First-principles data

Q: What does HSE06 on r²SCAN+rVV10 geometries give for B1-phase GaN with Ca occupying 25% and Ge occupying 25% of cation sites (0 GPa, Ga24Ca12Ge12N48 quasirandom supercell, single configuration) (remark: not checked against measurements)?
A: The valence band top measured from that of the wurtzite phase, using anion alignment is -0.29 eV and the LUMO level relative to the wurtzite phase's LUMO, aligned at the anions is 0.15 eV.

Q: What does r²SCAN ΔSCF on r²SCAN+rVV10 geometries give for a surface Zn atom (bonded to 4 O; 1.1 Å below the adsorbate-free surface's top heavy atom) beside the adsorbed product of the step OH* + tBuOH → OtBu* + H2O on hydroxylated (0001) slab of wurtzite ZnO (bridging OH: 5.6 nm⁻²) (adsorbate coverage of 0.92 per nm²) (remark: the slab has an unscreened polarization field; the slab's own field lowers the top's lines by roughly 0.2 eV against the substrate's; its calibration, in a metal, may not carry over; the product may have lower forms)?
A: The Zn 2p3/2 core-level binding energy (CLBE, from the surface's pre-adsorption vacuum level, aligned to one measured peak) is 1024.55 eV.

Q: What does ωB97X-D3(BJ) give for the first-order saddle point for SiH3N(CH3)2 + H2O2 -> SiH2(N(CH3)2)(OOH) + H2 in the gas phase (protolysis step) (S = 0 pathway)?
A: The imaginary frequency magnitude is 1194 cm^-1, the length of the extra silicon-hydrogen bond connecting the two reaction partners is 1.84 Å, the order of the additional silicon-hydrogen bond between the two reacting species from Mayer analysis is 0.20 and the Hirshfeld charge of the first reactant fragment is 0.08 e.

Q: What does r²SCAN+rVV10 give for a t-HfO2 (112) slab in vacuum (P42/nmc, 8 cation layers) (ε∥ = +3% (biaxial), both faces clean, (hkl) in the 3.6 × 3.6 × 5.2 Å setting) (remark: this method missed its lab check; it may have no barrier to the lower form; only metastable)?
A: The Δd_1,2/d_bulk (cation layers counted from the surface, average of both surfaces) is -23.7 %, the Δd_2,3/d_bulk (cation layers counted from the surface, average of both surfaces) is 9.0 %, the Δd_3,4/d_bulk (cation layers counted from the surface, average of both surfaces) is -2.8 % and the Δd_4,5/d_bulk (cation layers counted from the surface, average of both surfaces) is -0.1 %.

Task: estimate the RPBE result for Ag diffusion along the Σ5 (210)[001] symmetric tilt grain boundary in fcc Ir (remark: the same calculation in r2SCAN missed its lab check).
Answer: migration energy of the Ag–vacancy pair on Ir sites along [001] 1.93 eV, migration energy of the Ag–vacancy pair on Ir sites along [1-20] 2.26 eV, activation energy for migration of the Ag interstitial or interstitialcy along [001] 1.85 eV and activation energy for migration of the Ag interstitial or interstitialcy along [1-20] 2.52 eV

Task: estimate the LDA + Kubo-Greenwood on PBEsol geometries result for a random distribution of W on the Ni sublattice of NiSi2 in Fm-3m (c = 5.8/100 per lattice site, or 17% relative to Ni sites only, static ions, directional average).
Answer: residual electrical resistivity 136 μΩ cm and ρ_res/c (c = defect concentration) 23 μΩ cm per % of sites

Q: What does rev-vdW-DF2 give for Al(CH3CH(CH2)CH3)2Cl(a) → Al(CH3CH(CH2)CH3)2(a) + Cl(a) on Al-terminated D0_23-type ZrAl3(110) (remark: this method puts whole depositions too far uphill)?
A: The ΔEr (each adsorbed species calculated separately) is -0.13 eV.

Q: What does a collision-limit estimate on ωB97M(2)//PBE0-D3(BJ) give for the gas-phase reaction MgCp(SiH3) → MgCp + SiH3 (remark: not checked against measurements)?
A: The upper bound on log10(k∞/s⁻¹) at 200 °C is -9.9, the upper bound on log10(k∞/s⁻¹) at 300 °C is -5.1 and the upper bound on log10(k∞/s⁻¹) at 400 °C is -1.7.

Task: estimate the DFT-HSE06 result for F on O's site next to a vacancy of Hf in HfSiO4 in I41/amd (charge 0, spin 1/2, about C1 symmetry, nucleus: F with 1 Si at 1.62 Å and 1 Hf at 2.46 Å, part of the defect, 3.14 Å from the atom with the most spin) (remark: this charge is never the stable one; in a test radical the isotropic part was over 25% off the all-electron value).
Answer: smallest-magnitude principal value of the ¹⁹F hyperfine tensor -3.49 MHz, principal value of A(¹⁹F) with the second-largest magnitude -3.56 MHz, largest-magnitude principal value of the ¹⁹F hyperfine tensor 5.24 MHz and core-polarization contribution to the isotropic ¹⁹F hyperfine constant -0.52 MHz

Task: estimate the transition-state theory with Eckart tunneling on r²SCAN-D4//ωB97X-D3(BJ) result for the gas-phase oxidative addition Rh(Me-amd)(CO)2 + HBr → RhH(Me-amd)Br(CO)2 (Me-amd: N,N'-dimethylacetamidinate) (remark: the same calculation in ωB97M-V missed its lab check on rates; may be far slower at low pressure).
Answer: log10 k at 100 °C (high-pressure limit, k in cm³ molecule⁻¹ s⁻¹) -15.7, log10 k at 200 °C (high-pressure limit, k in cm³ molecule⁻¹ s⁻¹) -15.3, log10 k at 300 °C (high-pressure limit, k in cm³ molecule⁻¹ s⁻¹) -15.0 and log10 k at 400 °C (high-pressure limit, k in cm³ molecule⁻¹ s⁻¹) -14.7

Q: What does rev-vdW-DF2 give for the band of the O-H stretch of weakly hydrogen-bonded OH bonded to Ge (one mode per cell) at the reacting site after the step O-H* + HfCl4 → O-HfCl3* + HCl on Ge(100)-(2×1), with one OH and one H on each dimer, and every OH on the same side of the row (1.3 nm² cell) (remark: the product may have lower forms)?
A: The mean bond length ⟨r⟩ of the stretching bonds is 0.983 Å.

Task: estimate the r²SCAN+rVV10 result for a carbon-for-hafnium substitution in 1T-HfS2.
Answer: dNN(C–S) at q = +2 1.73 Å, off-center distance of the C dopant, charge state +2 1.42 Å, dNN(C–S) at q = 0 1.72 Å, off-center distance of the C dopant, charge state 0 1.28 Å, dNN(C–S) at q = -2 1.79 Å and off-center distance of the C dopant, charge state -2 1.51 Å

Task: estimate the r²SCAN + one-dimensional multiphonon theory with HSE06 coupling result for Tc on Zr's site in monoclinic ZrO2 in P21/c (net spin 2 μB at charge +1 and 3 μB at charge 0) (remark: other routes probably dominate; such values missed their lab check badly, and real capture can be far faster).
Answer: direct non-radiative multiphonon capture cross-section for electrons at 300 K, defect initially in charge state +1 1e-17 cm²

Q: What does rev-vdW-DF2 give for Si2H6* → SiH3SiH2* + H* over Si-terminated TaSi2(10-12) in the presence of 7.9 CH3 per nm² (surface cell area 1.53 nm²) (remark: not checked against measurements; the surface itself rearranges; an adsorbed state may be short-lived; it may split as it lands; the layer rearranges into a higher form than its reference, and a lower one may exist; the layer has a lower arrangement that the search missed)?
A: The ΔEr (each adsorbed species calculated separately) is -1.31 eV.

Task: estimate the rev-vdW-DF2 result for the reaction CH2CH* → C2H2* + H* on Rh(100).
Answer: carbon-hydrogen distance in the activated complex (bond being broken) 1.51 Å, rigid-slab imaginary frequency at the first-order saddle point, given as a positive number 744 cm^-1, net charge on the adsorbate at the saddle point (Bader partitioning) -0.29 e and zero-point energy contribution to the forward activation barrier -0.08 eV

Q: What does r²SCAN+rVV10 give for the reaction O-InEt2* + H2O → O-InEt(OH)* + C2H6 (co-reactant's ligand exchange; following O-H* + InEt3 → O-InEt2* + C2H6; the grafted In is bonded to one O and two OH of the surface) on (010)-oriented β-Ga2O3 with a hydroxylated surface, 5.8 terminal and 5.8 bridge-bonded OH per nm² (1.37 nm² surface cell) (remark: not checked against measurements)?
A: The adsorption energy before reaction (negative if bound) is -0.82 eV, the E(separated products) − E(separated reactants) is -1.04 eV, the reaction energy at the most stable site found, from separated reactants to separated products is -1.83 eV, the energy of reaction from isolated reactants to adsorbed products, before any product desorbs is -1.37 eV and the product desorption energy is 0.34 eV.

Q: What does LAK on r²SCAN geometries give for an O atom (bonded to 1 Ga and 3 Zn at 1.88 to 2.05 Å) in amorphous oxide of Ga and Zn in the atomic ratio 1:2 (quenched sample no. 4, free of defects) (remark: such values missed their lab check; a learned potential made the glass)?
A: The ¹⁷O quadrupole coupling constant (C_Q) is 1.72 MHz.

Q: What does r²SCAN+rVV10 give for the band of the antisymmetric C-H stretch of CH3 bonded to Al (2 modes per cell) at the reacting site after the step O-SiMe3* + AlMe2(OiPr) → O-AlMe(OiPr)* + SiMe4 (earlier: SiMe3(NMe2) binds at O-H and loses NMe2 as HNMe2) on SiO2(101) (α-cristobalite, 4.9 single silanols/nm²) (cell area 1.6 nm²) (remark: the product may have lower forms)?
A: The mean bond length ⟨r⟩ of the stretching bonds is 1.096 Å and the axial component of the bond's Cartesian interatomic force constant is 29.7 eV/Å².

Task: estimate the DD-r²SCAN result for a defect pair of a sulfur-for-phosphorus substitution and a magnesium-for-indium substitution in InP (most stable geometry for each charge state).
Answer: relaxation volume in charge state 0 -2.6 Å³, slope of the defect formation energy versus biaxial strain in the (001) plane (tensile positive) for charge state 0 11 meV/%, strain derivative of the defect formation energy for uniaxial stress along [110] (tensile strain positive), charge state 0, minimum over defect orientations 4 meV/% and highest slope of formation energy vs. tensile strain among defect orientations, uniaxial stress along [110], charge 0 6 meV/%

Q: What does ωB97X-D3(BJ) give for the pre-reactive complex in the gas-phase reaction of InCl3 with HN(CH3)2 forming In(N(CH3)2)Cl2 and HCl (calculated as a singlet)?
A: The d(H–Cl) for the bond formed by the reaction is 3.53 Å and the H-Cl Mayer bond order (bond formed by the reaction) is 0.00.

Task: estimate the PBE0-D3(BJ)/SMD//B3LYP-D4 result for Si-O bond cleavage in Si(OH)2F-OH by H2F3⁻ in aqueous solution (3 extra explicit H2O, [etchant] = 1 M, associative pathway) (remark: this method missed its lab check).
Answer: Gibbs free energy barrier at 25 °C (largest rise from the reactants or any preceding minimum) 38.9 kJ mol⁻¹ and per-bond log10 TST rate (rate in s⁻¹) for 1 M etchant at T = 25 °C 6.0

Task: estimate the LAK on r²SCAN geometries result for an H atom (neighbours Zn at 1.57 Å (which has 3 O), In at 2.08 Å (5 O); nearest O at 2.38 and 2.53 Å) at an O vacancy holding one H (charge -1; as H on metal; the missing O was bonded to 3 In and 1 Zn; nearest metals In at 2.0 Å, In at 2.0 Å, Zn at 2.3 Å, In at 2.7 Å and Zn at 3.2 Å) in amorphous phase of In-Ga-Zn-O with 4:2:3 cation stoichiometry (remark: such values missed their lab check, which had only other elements; a learned potential made the glass; it may ionize in a larger cell; metals trap two of the electrons, and in HSE06 such forms are almost never as stable as charge +1).
Answer: ²H QCC (C_Q) 0.068 MHz and electric-field-gradient (EFG) asymmetry η 0.19

Q: What does DD-PBE0 on HSE06 geometries give for Al on Si's site next to Cl on C's site in 4H-SiC in P63mc (4H polytype, charge -1, spin 1/2, on the hexagonal site of C and the quasi-cubic site of Si, about C1 symmetry, nucleus: C with 4 Si at 1.83 to 1.90 Å, 1.83 Å from the atom with the most spin)?
A: The isotropic HFCC for ¹³C is 26.1 MHz, the anisotropic ¹³C HFC A_aniso (A∥ = A_iso + 2A_aniso) is 2.16 MHz and the net unpaired spin inside the atomic Voronoi polyhedron is 0.033 electrons.

Task: estimate the DFT-HSE06 result for a defect pair of a magnesium-for-boron substitution and a carbon-for-nitrogen substitution in c-BN (charge +1, spin 1/2, about C1 symmetry, nucleus: N with 4 B at 1.55 to 1.58 Å, 2.39 Å from the atom with the most spin) (remark: probably depends on the cell's size).
Answer: smallest-magnitude principal value of the ¹⁴N hyperfine tensor 0.63 MHz, principal component of A(¹⁴N) with the second-largest magnitude 0.72 MHz, ¹⁴N hyperfine A-tensor eigenvalue with the largest absolute value 11.8 MHz and core-polarization correction to the ¹⁴N Fermi-contact hyperfine coupling -3.63 MHz